We ran r2SCAN+rVV10 on C6H6AgBF4N4 [Pc] and found that its elastic stiffness C44 is 4.0 GPa, its elastic stiffness C55 is 20.2 GPa, its elastic stiffness C66 is 3.1 GPa, its elastic stiffness C15 is -18.5 GPa, its elastic stiffness C25 is 0.4 GPa and its elastic stiffness C35 is -7.1 GPa.
We ran r²SCAN on Zn4Au2Cu5 [C2/m] and found that its elastic stiffness C11 is 192 GPa, its elastic stiffness C12 is 130 GPa, its elastic stiffness C13 is 97.0 GPa, its elastic stiffness C22 is 157 GPa, its elastic stiffness C23 is 131 GPa and its elastic stiffness C33 is 196 GPa.
When Ti5LaSr4O15 [C2/m] is calculated with r2SCAN+U, the elastic stiffness C44 is 117 GPa, the elastic stiffness C55 is 114 GPa, the elastic stiffness C66 is 113 GPa, the elastic stiffness C15 is -2.8 GPa, the elastic stiffness C25 is 0.0 GPa and the elastic stiffness C35 is 0.4 GPa.
When CuAl2P4O14 [P21/c] is calculated with r²SCAN, the elastic stiffness C44 is 57.9 GPa, the elastic stiffness C55 is 63.6 GPa, the elastic stiffness C66 is 63.6 GPa, the elastic stiffness C15 is -28.8 GPa, the elastic stiffness C25 is -6.5 GPa and the elastic stiffness C35 is -8.2 GPa.
We ran r²SCAN on AlCuTi [Imma] and found that its elastic stiffness C11 is 271 GPa, its elastic stiffness C12 is 57.8 GPa, its elastic stiffness C13 is 78.5 GPa, its elastic stiffness C22 is 262 GPa, its elastic stiffness C23 is 74.8 GPa and its elastic stiffness C33 is 250 GPa.
When ScPSe3S [P-1] is calculated with r2SCAN+rVV10, the elastic stiffness C44 is 7.2 GPa, the elastic stiffness C55 is 9.2 GPa, the elastic stiffness C66 is 22.6 GPa, the elastic stiffness C14 is 2.1 GPa, the elastic stiffness C15 is -5.5 GPa and the elastic stiffness C16 is -15.4 GPa.
When hexagonal InFeO3 [P63/mmc] is calculated with r2SCAN+U, the elastic stiffness C11 is 288 GPa, the elastic stiffness C12 is 168 GPa, the elastic stiffness C13 is 125 GPa, the elastic stiffness C33 is 282 GPa and the elastic stiffness C44 is 85.7 GPa.
When GaAu3Ca4 [Pmm2] is calculated with r²SCAN, the elastic stiffness C11 is 53.3 GPa, the elastic stiffness C12 is 44.1 GPa, the elastic stiffness C13 is 31.6 GPa, the elastic stiffness C22 is 72.0 GPa, the elastic stiffness C23 is 46.9 GPa and the elastic stiffness C33 is 76.8 GPa.